Calculated properties

| compound | case | functional | remark | shortest bond length Ge-Ge [Å] | longest bond length Ge-Ge [Å] | bond length Ge-C (to the adsorbate) [Å] |
|---|---|---|---|---|---|---|
| pristine p(2×2)-reconstructed Ge(100) with buckled dimers | surface Ge atom (bonded to 3 Ge, and to C of the adsorbate; 0.4 Å below the adsorbate-free surface's top heavy atom) beside reacted GaMe3 (split into C2H6Ga (on Ge) and CH3 (on Ge)), surface concentration Γ = 0.78 nm⁻² | r2SCAN+rVV10 | other products may be lower | 2.46 | 2.51 | 1.97 |